Compound  Space group  System  Method  Remark  Compression modulus [GPa]  measured
Cs2Te (caesium telluride)  Fm-3m  -  DFT-LDA  -  13  -
NbAl5  P6322  -  PET-MAD-S 1.6 (machine-learned potential)  -  108  -
atokite (SnPd3)  -  -  MACE-MPA-0 (machine-learned potential)  -  148  -
LiInCo4Se8  F-43m  -  r²SCAN  -  78  -
CoNi3GeSi3  Pm  -  PET-OMat-S (machine-learned potential)  -  163  -
TiSiO4 (titanium orthosilicate)  F-43m  -  AM05  -  115  -
MgCdCa2O4  P3m1  -  PET-OMat-S (machine-learned potential)  -  93  -
GeSi3C4  P3m1  -  GGA-PBE  -  203  -
TiPtSi  F-43m  -  GGA-PBE  -  174  -
LiZn2InSe4  I-42m  -  PET-OMAD-S (machine-learned potential)  -  46  -
Pd  Fm-3m  -  r²SCAN  -  184  bulk modulus 190 GPa (298 K)
Sc2ZnSnO6  P-6m2  -  MACE-MPA-0+D3(BJ) (machine-learned potential)  -  152  -
Nb6AlSiC4  P-6m2  -  MACE-MPA-0 (machine-learned potential)  -  220  -
Mn3Zn2In  P4/mmm  -  PET-OMat-S (machine-learned potential)  -  83  -
Cs2Se3  Cmc21  -  MACE-MPA-0 (machine-learned potential)  doubtful: it relaxed to a cell whose proportions differ from the given one's by over 8%  11  -
CoZnCr4O8  F-43m  -  PET-OMat-S (machine-learned potential)  -  171  -
Cd5Hg3S7Se  R3m  -  Stillinger-Weber (force field)  -  62  -
BaPbGe2O6  P4/mmm  -  SevenNet-0 (machine-learned potential)  -  147  -
Li2SnO2  P-3m1  -  CHGNet 0.3.0 (machine-learned potential)  -  82  -
NiAs-type magnesium telluride  P63/mmc  -  r²SCAN  -  51  -
KBiF4  Cmmm  -  GGA-PBEsol  -  30  -
Pd2GeSi  P21  -  PET-OMat-S (machine-learned potential)  -  107  -
Y2GaN3  I4/mmm  -  GGA-PBEsol  -  164  -
ScZnInC2  P-4m2  -  GGA-PBE  -  92  -
Ti (titanium)  Fm-3m  -  SCAN  -  125  Ti (P63/mmc): bulk modulus 104 GPa (293 K)
Fe2CoPt2  I4mm  -  PET-OMat-S (machine-learned potential)  -  190  -
MgZnO2  Cmmm  started as Cmmm (form 1)  rigid-ion Morse (force field)  -  121  -
HfZrSiGe  Pmma  on the lattice of HfTiSiGe  MACE-MPA-0 (machine-learned potential)  -  188  -
Tl2CrMnCl6  P4/mmm  -  PET-OMat-S (machine-learned potential)  -  36  -
InBP2  P3m1  -  PET-MAD-S 1.6 (machine-learned potential)  -  89  -
cubic BaTiO3  Pm-3m  -  DFT-LDA  -  195  bulk modulus 200 GPa (cubic perovskite)
Sn2WReS8  Pmm2  -  PET-OMat-S (machine-learned potential)  -  39  -